First-principles data

At the HSE06 on r2SCAN geometries level, an O atom (bonded to 4 In; 3.38 Å from the defect) at an O vacancy with one H 2.5 Å away (charge -1; as H on metal; the missing O was bonded to 3 In and 1 Ga; the metals nearest to the vacant site are Ga at 1.6 Å, In at 2.1 Å, In at 2.2 Å, In at 2.4 Å and In at 3.6 Å) in amorphous In-Ga-Zn oxide (In:Ga:Zn = 10:1:1) (remark: such values missed their lab check; a learned potential made the glass; the structure isn't a minimum in HSE06; metals trap two of the electrons, and in HSE06 such forms are almost never as stable as charge +1; the sign means little, as η is near 1) shows a ¹⁷O quadrupole coupling constant (C_Q) of -2.62 MHz.
At the RPBE level, Nb diffusion along the Σ5 (310)[001] symmetric tilt grain boundary in fcc Rh (remark: the same calculation in r2SCAN missed its lab check) shows a Q ∥ [1-30] (incl. any defect formation) of 1.61 eV.
According to transition-state theory on rev-vdW-DF2//r2SCAN+rVV10, the reaction N-H* + ScCp3 → N-Sc(C5H5)2* + CpH (first ligand exchange) on β-Si3N4(0001) slab with 6.0 NH2 and 6.0 NH surface sites per nm² (1.50 nm² cell) (remark: r2SCAN+rVV10 missed its lab check on barriers) has a decadic logarithm of the unimolecular rate constant (s⁻¹) for reaction of the adsorbed complex at 100 °C of -5.1, a decadic logarithm of the unimolecular rate constant (s⁻¹) for reaction of the adsorbed complex at 200 °C of -1.3, a decadic logarithm of the unimolecular rate constant (s⁻¹) for reaction of the adsorbed complex at 300 °C of 1.1 and a decadic logarithm of the unimolecular rate constant (s⁻¹) for reaction of the adsorbed complex at 400 °C of 2.9.
According to r2SCAN on HSE06 geometries, Sr on Hf's site next to Sr on Hf's site in HfO2 (Pca21) (charge -1, spin 1/2, about C1 symmetry, nucleus: O with 1 O at 1.46 Å, 2 Hf at 2.08 to 2.56 Å and 2 Sr at 2.38 to 2.51 Å, part of the defect, 3.41 Å from the atom with the most spin) (remark: the electron may be partly the host's own) has a ¹⁷O CQ of -19.2 MHz and a Voronoi atomic spin population ρ of 0.000 electrons.
According to r2SCAN, a vacancy of Ge in rutile GeO2 (P42/mnm) (net spin 2 μB at charge 0 and 1 μB at charge -1) (remark: the same atoms are lower as another defect; the spin is unsure; from an extrapolated curve; such barriers missed their lab check, and real ones can be far lower) has a classical hole capture barrier at charge -1 from the configuration coordinate diagram of 0.00 eV.
According to RPBE, Co at the coincidence interface of Mo(110) with Ti(0001) (one solute atom per 1.05 nm², matched at 15:14 surface cells, rotated by 0.4°, Ti strained by 1.4% and -0.6%) (remark: the same calculation in r2SCAN missed its lab check; an idealized interface, with no sites tried inside the Ti; the partner has distorted; the host has moments that may be an artifact) has a change in Griffith work of interfacial separation per solute atom (Rice-Wang, negative if embrittling), solute on the molybdenum fracture surface of 1.23 eV.
According to r2SCAN, C-doped GaP (F-43m, 3.9×10²⁰ cm⁻³, 1.56% of Ga sites substituted) (periodic array of neutral dopants, at the undoped r2SCAN lattice, no spin-orbit coupling) (remark: not checked against measurements) has a theoretical in-gap impurity band centroid above the valence band edge of 1.36 eV, a theoretical energy of the in-gap impurity band bottom with respect to the valence band edge of 0.98 eV, a theoretical in-gap impurity band top (VBM = 0) of 1.47 eV, an occupied fraction of the impurity-derived gap states of 50 %, a proportion of the impurity-induced gap states residing on carbon of 18 % and a combined contribution of the sites adjacent to the C dopant to the in-gap defect band of 31 %.
According to r2SCAN ΔSCF on r2SCAN+rVV10 geometries, a Si atom (bonded to 3 O and C) of intact adsorbed SiPh(OMe)3 on non-crystalline Al2O3 carrying 7.2 OH per nm² of surface (coverage 0.45 per nm²) (remark: its lab check passed, but had no case like this; one small patch, and a learned potential made the glass; the surface is metastable, as it has a lower form) has a binding energy Eb of the silicon 2p3/2 level with respect to the vacuum level of the surface without adsorbates (calibrated to one measured line) of 107.82 eV.
At the PBEsol on HSE06 geometries level, a pair made of hafnium replacing lanthanum and hafnium replacing lanthanum (Hf_La–Hf_La) in hexagonal lanthana (P-3m1) (charge +1, spin 1/2, about C1 symmetry, nucleus: Hf with 6 O at 2.10 to 2.15 Å, part of the defect, 3.96 Å from the atom with the most spin) (remark: this charge is never the stable one; the isotropic part lacks core polarization) shows a Hf-177 isotropic HFCC of 19.3 MHz and a ¹⁷⁷Hf dipolar HFC A_dip (A∥ = A_iso + 2A_dip) of 0.48 MHz.
At the G0W0@ωB97X-D3(BJ)//ωB97X-D3(BJ) level, gaseous ZnEt(CF3) (name: ethyl(trifluoromethyl)zinc) shows a binding energy of occupied level 1 counted down from the HOMO, degenerate levels counted once of 10.1 eV.
According to r2SCAN with a full core hole, an O atom (neighbours Zn at 1.90 Å (which has 4 O), Zn at 2.02 Å (4 O), Zn at 2.04 Å (4 O), In at 2.07 Å (5 O); 2.38 Å from the defect) at an O vacancy (charge +2; the missing O was bonded to 2 In and 2 Zn; nearest metals Zn at 2.3 Å, Zn at 2.4 Å, In at 2.5 Å, In at 2.6 Å and Zn at 2.9 Å) in a-In-Zn-O (cation ratio In:Zn = 1:3) (1 eV broadening, energy scale calibrated to ZnO's measured peak) (remark: such values missed their lab check; a learned potential made the glass) has a photon energy at which the O K-edge absorption cross section first reaches 0.25 Mb of 531.88 eV, a centroid energy of the O K-edge absorption spectrum between 528 and 548 eV of 538.72 eV, an oxygen K-edge absorption peak energy (1st of 3 peaks) of 533.3 eV, an O K-edge absorption peak energy (2nd of 3 peaks) of 536.0 eV and a position of the 3rd of 3 oxygen K-edge X-ray absorption peaks of 538.0 eV.
At the HSE06 on r2SCAN geometries level, silicon carbide (P63mc) (wurtzite structure, in tension along [2-1-10], other stresses relaxed) (remark: the same calculation in r2SCAN missed its lab check) shows an estimated ideal tensile strength σ_ideal at the r2SCAN peak-stress strain of 64.5 GPa.
According to HSE06, a pair made of nitrogen replacing oxygen and hydrogen in an interstitial position (N_O–H_i) in magnesia (charge -1, spin 1/2, about Cs symmetry, nucleus: O with 1 H at 1.92 Å and 6 Mg at 2.04 to 2.25 Å, 1.92 Å from the atom with the most spin) (remark: this charge is never the stable one) has a spin-up minus spin-down p occupation in the atom's PAW sphere of 0.094 electrons.
At the r2SCAN on HSE06 geometries level, F on O's site next to N on O's site in ZrSiO4 (I41/amd) (charge -1, spin 1/2, about Cs symmetry, nucleus: O with 1 Si at 1.61 Å and 2 Zr at 2.15 to 2.18 Å, 2.15 Å from the atom with the most spin) (remark: this charge is never the stable one; in a test radical the isotropic part was over 25% off the all-electron value) shows an a_iso(¹⁷O) of 2.58 MHz and a ¹⁷O anisotropic HFCC A_aniso (A∥ = A_iso + 2A_aniso) of -1.46 MHz.
At the PBEsol on r2SCAN geometries level, interstitial H at the coherent twin boundary on (111) in Pt (Fm-3m) (remark: not checked against measurements) shows a segregation energy at the lowest-energy site in the fault (negative = bound) of -0.059 eV.
At the rev-vdW-DF2 on r2SCAN+rVV10 geometries level, the reaction Si-CH3 + HBr → Si-Br + CH4 of one molecule with one Si-CH3 bond in amorphous carbon-doped silicon oxide (SiCOH) with a methyl/Si molar ratio of unity (represented by Si22C22O33H66) (at one 1.85 Å bond picked for a low product, with the attacked Si bonded to 2 O and 2 C, and the leaving C to 3 H and 1 Si at angles of 111°, 111° and 112° to the bond) (remark: the same calculation in r2SCAN+rVV10 missed its lab check on reaction energies; the glass is a bond-switching model) shows a reaction energy E_rxn (w.r.t. the isolated molecule and bare glass, by-product outgassed, negative if downhill) of -1.15 eV.
At the LAK on r2SCAN geometries level, AlN (space group P6_3mc) doped with 6.7×10²⁰ cm⁻³ of S replacing 1.39% of the N atoms (periodic array of neutral dopants, at the undoped r2SCAN lattice, site symmetry m, no spin-orbit coupling) (remark: not checked against measurements) shows an Ω_cell × rms electron–dopant matrix element Mkk′ for k and k′ 0.42 Å⁻¹ apart at 0.50 eV from the band edge of 87 eV Å³.
According to RPBE//rev-vdW-DF2, Mo(CH2CHCH2)4* dissociation into Mo(CH2CHCH2)3* and CH2CHCH2* on O-precovered Mo(110) (11.4 O/nm²) (1.75 nm² cell) (remark: the layer has a lower arrangement that the search missed; the reactant is unbound in this method, so this means little) has a forward activation barrier from the adsorbed reactant of 2.99 eV.
At the PBEsol on r2SCAN geometries level, Be on W's site in WSi2 (I4/mmm) (remark: not checked against measurements; may not be converged with the cell's size) shows a Be impurity formation energy, referenced to bulk Be and bulk W of 3.52 eV.
According to transition-state theory with Eckart tunneling on PW6B95-D3(BJ)//ωB97X-D3(BJ), the gas-phase abstraction MoO2F2 + SiCl3 → MoO2F + SiCl3F (remark: not checked against measurements; overstated, as the saddle lies below the reactants) has a common logarithm of the high-pressure limiting rate coefficient in cm³ molecule⁻¹ s⁻¹ at 100 °C of -15.5, a common logarithm of the high-pressure limiting rate coefficient in cm³ molecule⁻¹ s⁻¹ at 200 °C of -15.4, a common logarithm of the high-pressure limiting rate coefficient in cm³ molecule⁻¹ s⁻¹ at 300 °C of -15.4 and a common logarithm of the high-pressure limiting rate coefficient in cm³ molecule⁻¹ s⁻¹ at 400 °C of -15.3.
According to r2SCAN, an O atom (bonded to 3 Ga; 2.66 Å from the defect) at an O vacancy holding one H (charge +1; as H on metal; the missing O was bonded to 2 Ga and 1 Zn; nearest metals Ga at 2.1 Å, Zn at 2.4 Å, Ga at 2.5 Å, Ga at 2.6 Å and Zn at 3.2 Å) in a-Ga-Zn-O (cation ratio Ga:Zn = 2:1) (remark: such values missed their lab check; a learned potential made the glass) has a ¹⁷O quadrupole coupling constant (C_Q) of 6.21 MHz and a quadrupolar asymmetry of 0.39.
According to ωB97X-D3(BJ), the gas-phase reaction Hf(OH)3F + H2O → Hf(OH)4 + HF has a length of the new hafnium–oxygen bond in the first reaction product of 1.93 Å, a Hf-O Mayer BO (bond formed, product 1) of 0.99, a Hirshfeld charge of Hf in the first product of 0.88 e, a length of the newly formed H–F bond in the second product of 0.93 Å and a BO_Mayer(H–F) of the new bond in product 2 of 0.97.
According to RPBE//rev-vdW-DF2, the overall deposition reaction Ni(CO)4(g) + 9 AlH(CH3)2(g) → NiAl3(s) + 6 Al(CH3)3(g) + 4 CO(g) + 9/2 H2(g) (remark: this method missed its lab check, putting depositions too far uphill) has a reaction energy from total electronic energies of -2.65 eV, a reaction free energy at 200 °C with each gas at 1 bar of -4.52 eV, a reaction free energy at 300 °C with each gas at 1 bar of -4.92 eV and a reaction free energy at 400 °C with each gas at 1 bar of -5.30 eV.
At the r2SCAN level, a pair made of substitutional sulfur and nickel in an interstitial position (S_Si–Ni_i) in silicon (in its lowest form at each charge) shows a lowest principal elastic dipole moment at charge 0 (positive sign: defect expands the lattice) of -4.6 eV, a second-largest principal component of the elastic dipole tensor for charge state 0 (positive if the defect expands the lattice) of -4.3 eV and a highest principal component of the elastic dipole tensor, P_max (charge state 0, positive for expansion of the host) of 14.6 eV.
According to r2SCAN, a Ga atom (bonded to 5 O; to 6 O without the defect; 2.24 Å from the defect) at an O vacancy with one H 3.2 Å away (charge -1; as H on metal; the missing O was bonded to 1 In and 2 Ga; the metals nearest to the vacant site are In at 1.7 Å, Ga at 1.7 Å, Ga at 2.2 Å, Ga at 2.6 Å and Ga at 3.5 Å) in a-In-Ga-O (cation ratio In:Ga = 1:1) (remark: such values missed their lab check; a learned potential made the glass; metals trap two of the electrons, and in HSE06 such forms are almost never as stable as charge +1; includes a lasting rearrangement of the glass) has a NQCC C_Q for Ga-71 of -20.3 MHz and a quadrupolar asymmetry of 0.46.
According to ωB97X-D3(BJ), the ligand redistribution WH3(O)Cl(g) + BH3(g) → WH4(O)(g) + BH2Cl(g) has a first reactant's reacting W–Cl bond length of 2.27 Å, a Mayer bond order of the first reactant's reacting tungsten–chlorine bond of 1.09, a Hirshfeld charge of W in the first reactant of 0.56 e, a bond distance d(B–H) (reactant 2, reacting bond) of 1.20 Å, a Mayer bond order of the second reactant's reacting boron–hydrogen bond of 0.98 and a q_Hirshfeld(B) in reactant 2 of 0.18 e.
At the r2SCAN+rVV10 level, the etch step NF3(g) → 2 F (each on 1 Sn) + NF (on 1 O) (NF3 breaking its N-F bond) on pristine rutile SnO2(110) (1.29 nm² cell) (remark: not checked against measurements; sensitive to the slab's thickness) shows a reactant adsorption energy (negative if bound) of -0.51 eV and a relative energy of the product (separated reactants = 0) of -3.66 eV.
According to LAK on r2SCAN geometries, an In atom (bonded to 5 O; to 4 O without the defect; 3.33 Å from the defect) at an O vacancy (charge +2; the missing O was bonded to 4 In; nearest metals In at 2.0 Å, In at 2.3 Å, In at 2.5 Å, In at 2.6 Å and In at 3.1 Å) in amorphous In-Ga-Zn oxide (In:Ga:Zn = 4:1:1) (remark: such values missed their lab check, which had only other elements; a learned potential made the glass; includes a lasting rearrangement of the glass) has a quadrupole coupling constant C_Q of ¹¹⁵In of -168 MHz.
According to PBEsol, the band of the C-C stretch of CH3 bonded to C (mixed with the N-C stretch of CH3 bonded to N; the higher in wavenumber of 2 such; one mode per cell) at the reacting site before the step (O)2Hf(NEtMe)2* + H2O → (O)2Hf(NEtMe)(OH)* + HNEtMe (earlier: Hf(NEtMe)4 binds at O-H and loses NEtMe as HNEtMe, then the grafted group loses NEtMe as HNEtMe to another O-H) on amorphous SiO2 surface carrying 4.1 × 10¹⁴ OH/cm² (1.5 nm² cell) (remark: not checked against measurements; one small patch, and a learned potential made the glass; rough, from few k-points) has an IIR per cell (in-plane, x + y) of 77 km/mol.
According to r2SCAN+rVV10, the reaction Si-O + NH3 → Si-NH2 + H-O of one molecule with one Si-O bond in amorphous CaMgSi2O6 (at one 1.7 Å bond picked for a low transition state, with the attacked Si bonded to 5 O, and the leaving O to 2 Si at an angle of 126° to the bond) (remark: a learned potential made the glass; other bonds change too) has a ZPVE contribution to the reactant-complex energy (w.r.t. the infinitely separated molecule and glass) of 0.17 eV and a ZPE correction to the reaction energy (from the gas-phase molecule and pristine glass) of 0.15 eV.
At the B3LYP-D4/C-PCM level, the second transition state in the aqueous cleavage of the Si-O bond of Si(CH3)(OH)2-OSiH3 (a cluster model of a low-k organosilicate) by acid hydrolysis with H3O⁺ (6 further explicit waters, etchant at 1 mol/L, associative path; at this point: Si-O breaks) shows a silicon–oxygen separation along the bond to the leaving group of 2.265 Å and a modulus of the imaginary frequency ωi of 125 cm⁻¹.
According to rev-vdW-DF2, SiH2I on the Si-terminated RhSi(011) surface (MnP type, axes b < a < c) with a precoverage of 20.2 Rh per nm² (1.58 nm² cell) (remark: an adsorbed state may be short-lived) has a net QTAIM charge on the adsorbate of 0.53 e, a Δφ on adsorption of -0.13 eV and a highest harmonic vibrational frequency of the adsorbate of 1536 cm⁻¹.